First-principles data

According to HSE06 ΔSCF on r2SCAN+rVV10 geometries, a surface Hf atom (bonded to 6 O, and to I of the adsorbate; 1.3 Å below the adsorbate-free surface's top heavy atom) beside reacted HI (split into I (on Hf) and H (on O)) on bare monoclinic HfO2(-111) (coverage 0.76 per nm²) (remark: its lab check passed, but had no case like this; its calibration, in a metal, may not carry over; other products may be lower; less sure for a transition metal in a compound) has a BE(Hf 4f7/2) relative to E_vac of the surface prior to adsorption (single-line experimental calibration) of 21.56 eV.
According to HSE06 ΔSCF on r2SCAN+rVV10 geometries, a Hf atom (bonded to 4 I, and to 2 O of the surface) of intact adsorbed HfI4 on amorphous SiO2 terminated with 2.1 OSiMe3 and 2.1 OH per nm² (coverage = 0.69/nm2) (remark: its lab check passed, but had no case like this; one small patch, and a learned potential made the glass; the surface is metastable, as it has a lower form; its calibration, in a metal, may not carry over; less sure for a transition metal in a compound) has a BE(Hf 4f7/2) relative to E_vac of the surface prior to adsorption (single-line experimental calibration) of 21.76 eV.
According to HSE06 ΔSCF on r2SCAN+rVV10 geometries, a Hf atom (bonded to 4 N, and to 2 O of the surface) of intact adsorbed Hf(NEtMe)4 on hydroxylated m-ZrO2(-111) at a bridging OH coverage of 4.5 nm⁻² (coverage = 0.75/nm2) (remark: its lab check passed, but had no case like this; its calibration, in a metal, may not carry over; at best metastable, as a reacted form is lower; a bond of the surface opens; less sure for a transition metal in a compound) has a BE(Hf 4f7/2) relative to E_vac of the surface prior to adsorption (single-line experimental calibration) of 20.27 eV.